InGaZnO4 (amorphous, low density, 4.75 g/cm³), O atom (of a hydroxyl; neighbours Zn at 2.08 Å (which has 4 O), In at 2.20 Å (5 O), In at 2.21 Å (6 O); H at 0.975 Å; 0.98 Å from the defect) at interstitial H (charge -1; as a hydroxyl; nearest metals In at 2.5 Å, Zn at 2.5 Å, In at 2.8 Å, Ga at 2.9 Å and In at 3.0 Å) by HSE06 ΔSCF on r²SCAN geometries (remark: a learned potential made the glass; metals trap two of the electrons, and in HSE06 such forms are almost never as stable as charge +1; without the cell's charged background, about 0.2 eV higher per unit of positive charge) => O 1s binding energy relative to the average for oxygen in the defect-free film 1.62 eV
α-quartz SiO2, C(Si)–Vac(Si) pair, charge 0, atom: O with 2 O at 1.42 to 1.49 Å, part of the defect by PBEsol ΔSCF on r²SCAN geometries (remark: such values missed their lab check; less sure, as charge may have moved towards the hole) => ΔBE(O 1s) vs. defect-free bulk 2.60 eV
amorphous indium zinc oxide with an atomic In:Zn ratio of 1:5, O atom (neighbours Zn at 1.92 Å (which has 5 O), Zn at 1.93 Å (4 O), Zn at 1.95 Å (4 O), Zn at 2.06 Å (5 O)), defect-free, quenched sample 1 by HSE06 ΔSCF on r²SCAN geometries (remark: not checked against measurements; a learned potential made the glass) => O 1s binding energy relative to the average for oxygen in the defect-free film -0.58 eV
amorphous Al2O3 layer between (001)-oriented TiN electrodes with an additional 5.2 oxygen atoms per square nanometre, O atom (bonded to 2 Al at 1.83 to 1.91 Å and 1 Y at 2.26 Å; bonded to the added Y; 4.2 Å into the amorphous Al2O3 from the electrode's outer plane) at Y on Al's site (3.6 Å into the amorphous Al2O3 from the electrode's outer plane) in a stack by PBEsol ΔSCF on r²SCAN geometries (remark: atoms' shifts narrowly missed their lab check; one small model of the interface; the stack has a lower, rebuilt form; includes a wider rearrangement of the stack; atoms move off their sites) => O 1s BE shift vs. the same atom without the defect -0.07 eV, O 1s initial-state shift referenced to the same atom without the defect 0.12 eV, final-state term of ΔEB(O 1s) relative to the same atom in the defect-free model -0.19 eV
amorphous phase of In-Ga-Zn-O with 1:1:2 cation stoichiometry, O atom (of a hydroxyl; neighbours Zn at 2.08 Å (which has 5 O), Zn at 2.10 Å (4 O), In at 2.35 Å (3 O); H at 0.969 Å; 0.97 Å from the defect) at interstitial H (charge -1; as a hydroxyl; nearest metals Zn at 2.3 Å, Zn at 2.5 Å, Zn at 2.6 Å, In at 2.9 Å and Zn at 2.9 Å) by LAK ΔSCF on r²SCAN geometries (remark: a learned potential made the glass; it may ionize in a larger cell; metals trap two of the electrons, and in HSE06 such forms are almost never as stable as charge +1; includes a lasting rearrangement of the glass; without the cell's charged background, about 0.2 eV higher per unit of positive charge) => O 1s binding energy relative to the average for oxygen in the defect-free film 1.37 eV
amorphous phase of In-Ga-Zn-O with 2:1:1 cation stoichiometry, O atom (neighbours Ga at 1.82 Å (which has 4 O), Zn at 2.02 Å (5 O), In at 2.14 Å (6 O); 2.63 Å from the defect) at an O vacancy holding one H (charge -1; as H on metal; the missing O was bonded to 1 In, 1 Ga and 1 Zn; nearest metals Zn at 1.9 Å, In at 2.2 Å, Ga at 2.4 Å, Ga at 3.0 Å and Ga at 3.4 Å) by LAK ΔSCF on r²SCAN geometries (remark: not checked against measurements; a learned potential made the glass; metals trap two of the electrons, and in HSE06 such forms are almost never as stable as charge +1; includes a lasting rearrangement of the glass; without the cell's charged background, about 0.2 eV higher per unit of positive charge) => O 1s binding energy relative to the average for oxygen in the defect-free film -0.15 eV
bare W(110), O atom (bonded to Ru, and to 3 W of the surface; one of 3 alike) of intact adsorbed RuO4, coverage 0.88 per nm² by RPBE ΔSCF on r²SCAN+rVV10 geometries (remark: not checked against measurements; partly dissociated, with a bond stretched by over 18%; at best metastable, as a reacted form is lower) => BE(O 1s) + Φ(adsorbate-free surface) − BE(O 1s, O bonded to Ru in RuO4 gas) -3.28 eV
(111)-oriented TiN with O on every N site of the next growth layer and H attached to one of every three such O atoms, O atom (bonded to 3 Ti of the surface) of reacted O3 (split into O (on Ti) and O2 (on Ti)), coverage 1.08 per nm² by r²SCAN ΔSCF on r²SCAN+rVV10 geometries (remark: not checked against measurements; an idealized termination; other products may be lower) => change in O 1s binding energy from that of O bonded to O in O3 vapour, after adding the surface's pre-adsorption work function -7.61 eV, initial-state component of the O 1s binding-energy shift with respect to O bonded to one other O in the free O3 molecule (vacuum-referenced by adding the adsorbate-free surface's work function) -3.55 eV, final-state term of the O 1s CLS (ref. O bound to O in gas-phase O3, adsorbate-free surface WF added) -4.06 eV
Mo(110) slab with a p(2×1) array of O adatoms in threefold-coordinated hollows (½ monolayer), O atom (bonded to H and C, and to 2 Mo of the surface) of intact adsorbed hexafluoroacetylacetone (enol), coverage 0.89 per nm² by PBEsol ΔSCF on r²SCAN+rVV10 geometries (remark: not checked against measurements; at best metastable, as a reacted form is lower) => core-level O 1s binding-energy shift (relative to O bonded to H and C in gaseous Hhfac, after adding the adsorbate-free surface's work function) -1.41 eV
clean (100)-oriented MgO surface, O atom (bonded to H and C, and to Mg of the surface) of intact adsorbed HCOOH, coverage 0.71 per nm² by HSE06 ΔSCF on r²SCAN+rVV10 geometries (remark: not checked against measurements; at best metastable, as a reacted form is lower) => O 1s BE shift (ref. O bound to H and C in HCOOH gas) -3.61 eV
Ir(111) (clean surface), O atom (bonded to 3 Ir of the surface) of reacted N2O (split into N2 (on Ir) and O (on Ir)), coverage 0.98 per nm² by r²SCAN ΔSCF on r²SCAN+rVV10 geometries (remark: not checked against measurements; other products may be lower) => BE(O 1s) + Φ(adsorbate-free surface) − BE(O 1s, O bonded to N in N2O gas) -6.11 eV, initial-state O 1s chemical shift referenced to N-bonded O in the free N2O molecule, after adding the surface's pre-adsorption work function -0.34 eV, core-hole screening part of the O 1s CLS relative to O bonded to N in an isolated N2O molecule, with the pre-adsorption surface work function added to the binding energy -5.77 eV
amorphous HfO2 layer between (001)-oriented TiN electrodes with an additional 5.2 oxygen atoms per square nanometre, added O atom (bonded to 1 Ti at 1.80 Å and 2 Hf at 2.17 to 2.24 Å; 1.8 Å into the amorphous HfO2 from the electrode's outer plane) at interstitial O (1.8 Å into the amorphous HfO2 from the electrode's outer plane) in a stack by LAK ΔSCF on r²SCAN geometries (remark: atoms' shifts narrowly missed their lab check; one small model of the interface; the stack has a lower, rebuilt form; includes a wider rearrangement of the stack; atoms move off their sites; the shift's zero is unsure by a few tenths of an eV) => shift in the oxygen 1s core-electron binding energy from its mean between 3 and 5.5 Å from the metal in defect-free amorphous HfO2 -0.21 eV